HSE06 predicts that an O vacancy with added F near the interface of Si4O5N2 on Si(001) (0.3 Å into the amorphous Si4O5N2 from interface 1) (remark: one site in one model; not checked against measurements) has a binding energy (positive if bound) relative to interstitial F 4.7 Å into the amorphous Si4O5N2 (Fermi level at mid-gap of Si) of 0.91 eV and a binding energy (positive if bound) relative to interstitial F 4.7 Å into the amorphous Si4O5N2 (Fermi level at the CBM of Si) of 0.58 eV.